First-principles data

TlInCdGeSe4 (space group I222) was studied in rev-vdW-DF2 (remark: doubtful: the cell and its end members may not have kept one structure), where its excess enthalpy over a mechanical mixture of I-42m Tl2CdGeSe4 and I-42m In2CdGeSe4 equals 0.855 meV atom⁻¹.